{"formula": "4H-SiC", "sg": "P63mc", "case": "Al on Si's site next to interstitial F, 4H polytype, charge 0, Cs symmetry, local vibrational mode: the 2nd highest of 4, mostly of atoms other than the defect's F and Al, in a phonon gap", "xc": "DFT-r2SCAN", "squared amplitude of the normalized mass-weighted eigenvector on a C atom 2.36 Å from the defect Al": 0.52, "squared amplitude of the normalized mass-weighted eigenvector on a C atom 1.96 Å from the defect Al": 0.11, "squared amplitude of the normalized mass-weighted eigenvector on a C atom 1.93 Å from the defect Al": 0.05, "squared amplitude of the normalized mass-weighted eigenvector on a C atom 1.92 Å from the defect Al": 0.05, "squared amplitude of the normalized mass-weighted eigenvector on a Si atom 2.61 Å from the defect Al": 0.02}
{"formula": "baddeleyite-type HfO2", "case": "carbon on the oxygen site complexed with silicon on the hafnium site, charge +2, at a 3-fold site of O, C1 symmetry, local vibrational mode: the 2nd highest of 2", "xc": "DFT-r2SCAN", "remark": "may lie within the host's longitudinal optical band", "proportion of the vibrational mode's kinetic energy localised on the carbon of the defect": 0.50, "fraction of the mode's kinetic energy on one O atom 1.43 Å from the defect C atom": 0.29, "proportion of the vibrational mode's kinetic energy localised on the silicon of the defect": 0.08}
{"formula": "Si", "case": "substitutional boron dopant complexed with a substitutional antimony dopant, charge 0, C3v symmetry, local vibrational mode: the highest of 2, 2-fold degenerate", "xc": "DFT-r2SCAN", "proportion of the vibrational mode's kinetic energy localised on the boron of the defect": 0.80, "fraction of the mode's kinetic energy on a Si atom 2.08 Å from the defect's B atom (largest fraction among 3 such atoms)": 0.06, "2nd largest fractional contribution to the mode kinetic energy among the 3 Si neighbours 2.08 Å away from the B of the defect": 0.06, "3rd highest kinetic energy distribution (KED) fraction among the 3 silicon atoms 2.08 Å from the defect's boron": 0.06}
{"formula": "sapphire (Al2O3)", "case": "carbon on the aluminum site complexed with the oxygen self-interstitial, charge -1, C1 symmetry, local vibrational mode: the 3rd highest of 3", "xc": "DFT-r2SCAN", "fraction of the mode's kinetic energy on one O atom 1.40 Å from the defect C atom": 0.24, "fraction of the mode's kinetic energy on one O atom 1.34 Å from the defect C atom": 0.23, "proportion of the vibrational mode's kinetic energy localised on the carbon of the defect": 0.22, "proportion of the vibrational mode's kinetic energy localised on the oxygen of the defect": 0.16, "angle between the c axis and the displacement of the defect C atom [deg]": 28}
{"formula": "MgO", "case": "hydrogen at an interstitial site complexed with hydrogen at an interstitial site, charge 0, C3v symmetry, local vibrational mode: the 4th highest of 4, mainly a rattling of the whole H2 molecule", "xc": "DFT-r2SCAN", "remark": "the structure may be metastable in r2SCAN; the structure changed as it relaxed", "fractional contribution to the mode's kinetic energy from the defect's other hydrogen atom": 0.50, "fraction of the mode's kinetic energy on one of the two H atoms of the defect": 0.24, "kinetic energy distribution (KED) fraction for one oxygen atom in the vicinity of the defect": 0.19, "angle between ⟨111⟩ and the displacement of the other of the two H atoms in the defect [deg]": 1}
{"formula": "β-Si3N4", "sg": "P63/m", "case": "B on Si's site next to C on Si's site, charge 0, C1 symmetry, local vibrational mode: the highest of 5, mainly a stretch of N-C", "xc": "DFT-r2SCAN", "proportion of the vibrational mode's kinetic energy localised on the carbon of the defect": 0.60, "fraction of the mode's kinetic energy on one N atom 1.34 Å from the defect C atom": 0.31, "angle between the c axis and the displacement of the defect C atom [deg]": 85}
{"formula": "c-In2O3", "case": "fluorine at an interstitial site complexed with hydrogen at an interstitial site, charge 0, C1 symmetry, local vibrational mode: the 2nd highest of 6, a bend or wag of H across its bond to O", "xc": "DFT-r2SCAN", "proportion of the vibrational mode's kinetic energy localised on the hydrogen of the defect": 0.94, "fraction of the mode's kinetic energy on one O atom 0.98 Å from the defect H atom": 0.04, "angular deviation from ⟨110⟩ of the motion of the hydrogen atom in the defect [deg]": 17}
{"formula": "α-quartz SiO2", "sg": "P3221", "case": "F on O's site next to P on Si's site, charge 0, C1 symmetry, local vibrational mode: the 3rd highest of 3, mostly of atoms other than the defect's P and F, in a phonon gap", "xc": "DFT-r2SCAN", "fraction of the mode's kinetic energy on one O atom 1.64 Å from the defect P atom": 0.39, "fraction of the mode's kinetic energy on one O atom 1.63 Å from the defect P atom": 0.24, "fractional contribution of a nearby silicon atom to the kinetic energy of the mode (greater of 2 such contributions)": 0.17, "fraction of the mode's kinetic energy on a nearby Si atom (smaller contribution of 2 such atoms)": 0.11}
{"formula": "β-Ga2O3", "sg": "C2/m", "case": "Ca on Ga's site next to interstitial H, charge 0, at a 6-fold site of Ga, C1 symmetry, local vibrational mode: the highest of 3, mainly a stretch of O-H", "xc": "DFT-r2SCAN", "proportion of the vibrational mode's kinetic energy localised on the hydrogen of the defect": 0.93, "fraction of the mode's kinetic energy on one O atom 1.00 Å from the defect H atom": 0.06}
{"formula": "monoclinic ZrO2", "sg": "P21/c", "case": "interstitial H next to interstitial H, charge 0, C1 symmetry, local vibrational mode: the 3rd highest of 4, a rattling of H2 mixed with its rotation, which is far from harmonic", "xc": "DFT-r2SCAN", "fraction of the mode's kinetic energy on one of the two H atoms of the defect": 0.92, "fractional contribution to the mode's kinetic energy from the defect's other hydrogen atom": 0.05}
{"formula": "GaN", "case": "oxygen on the nitrogen site complexed with hydrogen at an interstitial site, charge 0, Cs symmetry, local vibrational mode: the 3rd highest of 4", "xc": "DFT-r2SCAN", "proportion of the vibrational mode's kinetic energy localised on the hydrogen of the defect": 0.91, "angle between the c axis and the displacement of the defect H atom [deg]": 26}
{"formula": "HfZrO4", "sg": "Pc", "case": "C on O's site next to Si on Hf's site, polar orthorhombic phase, Hf and Zr in alternate (001) planes, charge +4, at a 4-fold site of O, C1 symmetry, local vibrational mode: the 5th highest of 5", "xc": "DFT-r2SCAN", "remark": "may lie within the host's longitudinal optical band", "fraction of the mode's kinetic energy on one O atom 1.68 Å from the defect Si atom": 0.32, "mode kinetic energy fraction on O at 1.28 Å from the defect C atom (higher value of 2 such neighbors)": 0.14, "kinetic energy distribution (KED) fraction for the more weakly contributing of 2 O atoms located 1.28 Å from the defect C": 0.12, "fraction of the mode's kinetic energy on one O atom 1.75 Å from the defect Si atom": 0.12, "proportion of the vibrational mode's kinetic energy localised on the carbon of the defect": 0.11, "fraction of the mode's kinetic energy on one O atom 1.66 Å from the defect Si atom": 0.07}
{"formula": "InP", "case": "cadmium on the indium site complexed with oxygen on the phosphorus site, charge 0, C3v symmetry, local vibrational mode: the highest of 2, 2-fold degenerate", "xc": "DFT-r2SCAN", "remark": "the structure may be metastable in r2SCAN", "proportion of the vibrational mode's kinetic energy localised on the oxygen of the defect": 0.90}
{"formula": "AsGa", "case": "arsenic on the gallium site complexed with beryllium on the gallium site, charge -1, Cs symmetry, local vibrational mode: the highest of 3", "xc": "DFT-r2SCAN", "proportion of the vibrational mode's kinetic energy localised on the beryllium of the defect": 0.93, "fraction of the mode's kinetic energy on one As atom 2.28 Å from the defect Be atom": 0.03, "angular deviation from ⟨100⟩ of the motion of the beryllium atom in the defect [deg]": 11}
{"formula": "InGaZnO4", "sg": "P2/m", "case": "Al on Ga's site next to N on O's site, Ga and Zn ordered in rows, charge +2, C1 but nearly Cs symmetry, local vibrational mode: the 3rd highest of 4 found about its light atoms, shared by the defect's Al and N", "xc": "DFT-r2SCAN", "remark": "the defect has a further local mode, which wasn't calculated", "proportion of the vibrational mode's kinetic energy localised on the nitrogen of the defect": 0.42, "proportion of the vibrational mode's kinetic energy localised on the aluminum of the defect": 0.33, "mode kinetic energy fraction on O at 1.76 Å from the defect Al atom (higher value of 2 such neighbors)": 0.10, "kinetic energy distribution (KED) fraction for the more weakly contributing of 2 O atoms located 1.76 Å from the defect Al": 0.08}
{"formula": "hafnon (HfO4Si)", "case": "silicon on the hafnium site complexed with an oxygen vacancy, charge +2, Cs symmetry, local vibrational mode: the 2nd highest of 5, mostly of atoms other than the defect's Si, in a phonon gap", "xc": "DFT-r2SCAN", "mode kinetic energy fraction on the 4th-largest contributor of 4 nearby Si atoms": 0.03, "kinetic energy distribution (KED) fraction for one oxygen atom in the vicinity of the defect": 0.02}